r2SCAN+rVV10 run on wurtzite-phase Al₀.₇₅Y₀.₂₅N (0001) layer between two grounded N-terminated HfN (111) contacts, 8 cation planes thick, ordered alloy with zigzag chains of the rarer cation, rock-salt HfN strained to fit the film, abrupt single-domain model, at the interface that the polarization points away from (remark: not checked against measurements; an electrode reconstructed; the film reconstructed here) finished: number of contacts per unit area between film Al and electrode Hf atoms = 16.1 per nm², d_min(Al_film–Hf_electrode) = 2.81 Å, mean separation of film Al and electrode Hf atoms in contact across the interface = 3.10 Å, number of contacts per unit area between film Y and electrode Hf atoms = 21.5 per nm², d_min(Y_film–Hf_electrode) = 3.53 Å, mean separation of film Y and electrode Hf atoms in contact across the interface = 3.92 Å